Calculated properties

[r²SCAN] interstitial molecular O2 in amorphous indium gallium oxide (In:Ga = 1:5), charge -2, as a peroxide ion, with O bonded to Ga at 2.04 Å, In at 2.17 Å, and O bonded to Ga at 2.10 Å, Ga at 2.12 Å (remark: a learned potential made the glass): O–O bond length = 1.484 Å, highest local vibrational mode frequency of the defect (harmonic, frozen host) = 860 cm⁻¹, mean Bader charge on those oxygen atoms = -0.70 e
[r²SCAN] interstitial molecular O2 in amorphous indium gallium oxide (In:Ga = 3:1), charge -2, as a peroxide ion, with O bonded to In at 2.24 Å, In at 2.37 Å, In at 2.39 Å, and O bonded to In at 2.21 Å, In at 2.24 Å (remark: a learned potential made the glass): O–O bond length = 1.507 Å, highest local vibrational mode frequency of the defect (harmonic, frozen host) = 831 cm⁻¹, mean Bader charge on those oxygen atoms = -0.73 e